Computed values

BaMn2As2O10 (Fddd) / PBE+U / cell volume per atom: 13.4 A^3/atom
In3GaPAs3 (Pmm2), -1% biaxial strain in the (001) plane / DFT-PBEsol / a: 4.145 angstrom / unit-cell parameter b: 8.315 angstrom / lattice parameter c: 5.999 angstrom / mass per unit volume: 5.380 g/cm^3 / average nearest-neighbor distance ⟨d<sub>NN</sub>⟩: 2.497 angstrom / distance from indium to the closest atom in its first coordination shell: 2.535 angstrom
Sr2Pt5Cd5 (P-6m2) / PET-OMat-S (machine-learned potential) / elastic constant C<sub>44</sub>: 26.44 GPa
Sn2HfZrO6 (P4mm) / DFT-PBEsol / ΔE<sub>f</sub>: -2.56 eV/atom
SnSi<sub>2</sub> (Fm-3m, No. 225) / LAK / theoretical band gap: 0.00 eV
SiSn (F-43m, No. 216) / r2SCAN+rVV10 / ΔE<sub>f</sub>: 0.16 eV/atom
MoSSe (P63mc), +2.4% biaxial strain in the (0001) plane, other dimensions held / DFT-r2SCAN / theoretical lowest direct band-gap energy E<sub>dir</sub>: 1.464 eV
W2Mo5CrN8 (Pm), -2% uniaxial strain along [010] / DFT-PBEsol / cell volume per atom: 9.6 A^3/atom
LaPb<sub>2</sub>NbO<sub>6</sub> (Amm2, No. 38), biaxial ε<sub>∥</sub> = +0.75%, (001) plane / MACE-MPA-0+D3(BJ) (machine-learned potential) / cell volume per atom: 17.9 A^3/atom
AlB7N8 (Fmm2), at 2 GPa / GFN1-xTB (tight binding) / cell volume per atom: 9.4 A^3/atom
WTi₂ReS₈ (P6̄m2, hexagonal), +1.6% biaxial strain in the (0001) plane / DFT (LDA) / highest spin magnetic moment among all atomic sites: 0.000 Bohr magnetons
CaZrNi10 (P6/mmm) / DFT-PBE / magnetic moment: 0.24 μB/atom
alpha-MnTe (P6<sub>3</sub>/mmc, No. 194), spin polarization neglected / DFT-r2SCAN / density of electronic states g(E) within roughly 0.4 eV on either side of the Fermi level: 0.919 states/eV per atom
In<sub>4</sub>GaAlP<sub>6</sub> (Cm, No. 8) / DFT (LDA) / ΔE<sub>f</sub>: -0.29 eV/atom
spinel Sn<sub>3</sub>N<sub>4</sub> / DFT-PBE (remark: doubtful: it includes the strain energy of another functional's geometry) / energy relative to the P31c phase: -85.41 meV per atom
CdHg4SeTe4 (R-3m) / DFT (LDA) (remark: doubtful) / density of electronic states g(E) within roughly 0.2 eV on either side of the Fermi level: 0.493 states/eV per atom